Simulation summary

| Crystal | System | Method | Remark | Principal ¹³⁹La hyperfine coupling of smallest magnitude [MHz] | Middle eigenvalue of the ¹³⁹La hyperfine interaction tensor (ordered by absolute value) [MHz] | Largest-magnitude principal value of the ¹³⁹La hyperfine tensor [MHz] |
|---|---|---|---|---|---|---|
| A-type La$_2$O$_3$ | Ni-on-La substitution (Ni$_{\mathrm{La}}$), charge +1, spin 2, about Cs symmetry, nucleus: La with 7 O at 2.35 to 2.79 Å, 3.93 Å from the atom with the most spin, mean of 2 alike | HSE | hardly checked against measurements for such a metal; a lower, rearranged state exists; the isotropic part lacks core polarization | 3.52 | 3.81 | 6.53 |